Simulation summary

Q: What does r²SCAN+D3(BJ)-ATM+SOC give for a freestanding sheet of ordered In0.5Ga0.5S0.5Te0.5 in #160 (1-layer)?
A: The formation energy is -0.52 eV per atom.